DFT results

formula, symmetry, system, method, result
RbLaTi2O6, "P4/mmm, #123", -, RPBE, enthalpy of formation -3.02 eV/atom
Cd2SnGeO6, "R3, #146", +0.8% (0001) biaxial strain, DFT-PBE, strain energy Es 1.400 meV per atom; direction-averaged in-plane stress σip (positive for tension) 2.399 GPa